Calculated properties

monoclinic Cs2ZrW3O12 (C2, monoclinic) by DFT (r2SCAN) => volume 16.1 Å³ per atom
orthorhombic Sr3Zn2Al9 (Immm, orthorhombic) by DFT (r2SCAN) => volume 21.4 Å³ per atom
monoclinic Sr2RuN2 (C2/m, monoclinic) by DFT (r2SCAN) => volume 18.5 Å³ per atom
monoclinic K3BiSc2Se6 (C2/m, monoclinic) by r²SCAN+rVV10 => volume 27.1 Å³ per atom
hexagonal Ca2CuBe2P3 (P63/mmc, hexagonal) by DFT (r2SCAN) => volume 17.1 Å³ per atom
Cr2VO6 (P42/mnm) by r²SCAN+U => volume 9.6 Å³ per atom
tetragonal Sr2Au4InSi3 (P-4m2, tetragonal) by DFT (r2SCAN) => volume 21.1 Å³ per atom
Rb2Hg2CdSe4 (C2/m) by r²SCAN+rVV10 => volume 29.2 Å³ per atom